Simulation summary

the Sr2CaAu (010) surface in No. 62 (10.3 Å film) was studied in PBEsol, where its work function equals 2.55 eV. A (001)-cut slab of Fe2PdNi6 (about 7 Å thick (on the ordered crystal's own axes), with Co for the outermost Ni) was studied in LDA, where its work function equals 4.17 eV. Within r²SCAN, the (001) surface of MnAu5Cu6 in Immm (5.9 Å film) is found to have a work function of 4.91 eV. The (100) surface of Mn2AlSi in I4/mmm (7.5 Å film) was studied in r²SCAN, where its work function equals 4.45 eV.